Computed values

At the r2SCAN level, YMgAl (P-62m) (wavelength: 532, thickness: 10) shows a chroma C* of 5, a share of sunlight that a flat surface absorbs of 39 %, a transmittance of daylight through a film 10 nm thick of 19 %, a width of the hyperbolic range of photon energy of 0.00 eV and a contrast of the reflectance between polarisations at 532 nm of 8 points.
At the PBE level, Sn₂TaS₂ (R3m) (wavelength: 633, thickness: 10) shows a chroma C* of 7, a share of sunlight that a flat surface absorbs of 35 %, a share of daylight that a film 10 nm thick passes of 37 % and a width of the hyperbolic range of photon energy of 0.00 eV.
At the r2SCAN level, Y₃CSb (Cmcm) (wavelength: 633, thickness: 10) shows a chroma C* of 1, a share of sunlight that a flat surface absorbs of 62 %, a share of daylight that a film 10 nm thick passes of 38 % and a width of the hyperbolic range of photon energy of 0.00 eV.
According to r2SCAN, β1-NiZn (wavelength: 633, thickness: 10) has a chroma C* of 17, a share of sunlight that a flat surface absorbs of 39 %, a transmittance of daylight through a film 10 nm thick of 38 %, a width of the hyperbolic range of photon energy of 0.00 eV, a contrast of the reflectance between polarisations at 633 nm of 9 points and a mean absorption of a small sphere in water from 400 to 700 nm of 24.1 μm² per μm³.
According to PBEsol, BaSbTe₂ (P4/mmm) (wavelength: 633, thickness: 10) has a chroma C* of 11, a share of sunlight that a flat surface absorbs of 35 %, a transmittance of daylight through a film 10 nm thick of 37 %, a width of the hyperbolic range of photon energy of 0.00 eV and a contrast of the reflectance between polarisations at 633 nm of 8 points.
At the r²SCAN+rVV10 level, Li₇F (R-3m) (wavelength: 633, thickness: 10) shows a chroma C* of 13, a share of sunlight that a flat surface absorbs of 8 %, a transmittance of daylight through a film 10 nm thick of 81 %, a width of the hyperbolic range of photon energy of 0.00 eV and a contrast of the reflectance between polarisations at 633 nm of 1 points.
At the PBEsol level, CaIn₇Sn (Fmm2) (wavelength: 633, thickness: 10) shows a chroma C* of 1, a share of sunlight that a flat surface absorbs of 15 %, a transmittance of daylight through a film 10 nm thick of 16 %, a width of the hyperbolic range of photon energy of 0.00 eV, a contrast of the reflectance between polarisations at 633 nm of 2 points and a mean absorption of a small sphere in water from 400 to 700 nm of 6.6 μm² per μm³.
At the PBEsol level, SrNiCuSi (R3m) (wavelength: 633, thickness: 10) shows a chroma C* of 5, a share of sunlight that a flat surface absorbs of 40 %, a share of daylight that a film 10 nm thick passes of 42 % and a width of the hyperbolic range of photon energy of 0.37 eV.